With DFT-r2SCAN, we obtain for BaCaMg2In4 (R-3m) an electric field gradient V$_{zz}$ at Ba of 0.29 ×10²¹ V/m², a barium electric field gradient (EFG) asymmetry parameter of 0.00, an abs(C$_{Q}$) for Ba of 1.65 MHz, a frequency of the uppermost Ba NQR line of 0.824 MHz, an electric field gradient V$_{zz}$ at Ca of -0.95 ×10²¹ V/m² and a calcium electric field gradient (EFG) asymmetry parameter of 0.00.